We ran r²SCAN on a zirconium substitutional on silicon in 4H-SiC (P6₃mc) (4H polytype, 0 charge state, Si site with 4 C neighbors at 1.88–1.89 Å) (remark: such values missed their lab check) and found that its initial-state C 1s binding-energy shift from the perfect crystal (mean over 4 atoms 2.1 Å from the defect's centre) is -0.54 eV, its initial-state C 1s binding-energy shift from the perfect crystal (one atom 3.0 Å from the defect's centre) is 0.35 eV and its initial-state C 1s binding-energy shift from the perfect crystal (mean over 2 atoms 3.6 Å from the defect's centre) is 0.11 eV.